Calculated properties

BMe3 adsorbed on bare Co(0001), associative (non-dissociative) adsorption at 1.19 nm⁻² / rev-vdW-DF2 / d_min(H_ads-Co_surf) 1.84 angstrom